Computed values

r2SCAN+rVV10 predicts that a Fe substitutional on Cu (next to 7 Cu, 2 Ni and 3 Zn) in Ni-Cu-Zn compound NiCu$_7$Zn$_4$ [P-1] (1/14 substitution) (remark: doubtful: it includes the strain energy of another functional's geometry) has a substitution energy of 0.4 eV.
PET-OMat-S (machine-learned potential) gives FeOsIn6 [Pmn21] a formation energy of 0.0 eV/atom.